We ran DFT (PBEsol) on a neutral Ir-on-La antisite (site 3 of 3) in Ir₃La₇ in P6₃mc, #186 (40-atom simulation cell) and found that its density of states within about 0.4 eV of the Fermi energy is 0.993 states/eV per atom. We ran DFT (PBEsol) on MoW₂TaP₄ in P3m1, #156 and found that its density of states within about 0.4 eV of the Fermi energy is 0.404 states/eV per atom. We ran HISS on Sc₅NO₅ in C2/m, #12 and found that its density of states within about 0.4 eV of the Fermi energy is 0.203 states/eV per atom. When Ta₂Hf₂SSe₇ in P3m1, #156 is calculated with DFT-LDA, the density of states within about 0.4 eV of the Fermi energy is 0.379 states/eV per atom. We ran r2SCAN meta-GGA on a Li dopant on a Ga site (site 1 of 5) in Ga₅In₄Zn in P1, #1 (1/15 substitution) and found that its density of states within about 0.4 eV of the Fermi energy is 0.379 states/eV per atom. When a neutral Pt-on-Rh antisite (4-fold site) in PtRh₃La₂P₄ in C222, #21 (30-atom simulation cell) is calculated with r2SCAN meta-GGA, the density of states within about 0.4 eV of the Fermi energy is 0.424 states/eV per atom. When Sn₂ReMoS₈ in P-6m2, #187 is calculated with r2SCAN+D3(BJ), the density of states within about 0.4 eV of the Fermi energy is 0.221 states/eV per atom. When a neutral Hf vacancy in ZrHfN₂ in P-6m2, #187 (48-atom simulation cell) is calculated with mBEEF, the density of states within about 0.4 eV of the Fermi energy is 0.252 states/eV per atom. We ran SOGGA on a neutral vanadium-on-Fe antisite in Pt₂FeV in P4/mmm, #123 (32-atom simulation cell) (remark: doubtful) and found that its density of states within about 0.4 eV of the Fermi energy is 0.892 states/eV per atom, its spin polarization ratio near the Fermi energy is -50.09 %, its total magnetic moment per cell is 9.351 μ_B and its maximum atom-resolved spin moment is 2.729 μ_B. When a neutral Pt vacancy (site 1 of 4) in Pt₇ScCa₂P₃ in I-4m2, #119 (26-atom simulation cell) is calculated with r2SCAN meta-GGA, the density of states within about 0.4 eV of the Fermi energy is 0.330 states/eV per atom. We ran GAM on Nb₁₀C₇ in C2/m, #12 and found that its density of states within about 0.4 eV of the Fermi energy is 0.440 states/eV per atom. We ran r2SCAN meta-GGA on a neutral Sr vacancy in IrSr₂N₂ in I4/mmm, #139 (25-atom simulation cell) and found that its density of states within about 0.4 eV of the Fermi energy is 0.525 states/eV per atom. We ran r2SCAN+D3(BJ) on a neutral Ta self-interstitial in WNb₂TaSe₈ in Pmm2, #25 (24-atom simulation cell) and found that its density of states within about 0.4 eV of the Fermi energy is 0.284 states/eV per atom. When CrTa₃ in P4/mmm, #123 is calculated with HSE06 hybrid DFT, the density of states within about 0.4 eV of the Fermi energy is 0.950 states/eV per atom. When Zr₄HfBN₄ in Cm, #8 is calculated with AM05, the density of states within about 0.4 eV of the Fermi energy is 0.273 states/eV per atom. When substitutional Re in body-centered cubic gold (1/32 substitution) is calculated with BEEF-vdW, the density of states within about 0.4 eV of the Fermi energy is 0.333 states/eV per atom, the spin polarization ratio near the Fermi energy is 3.17 %, the total magnetic moment per cell is 2.629 μ_B and the maximum atom-resolved spin moment is 2.138 μ_B.